Calculated properties

When the (010) Mo₂NbTi surface (space group Imm2) (thickness t = 6.6 Å) is calculated with r2SCAN+rVV10 (remark: doubtful: it includes the strain energy of another functional's geometry), the surface energy per unit area is 2.91 J m-2.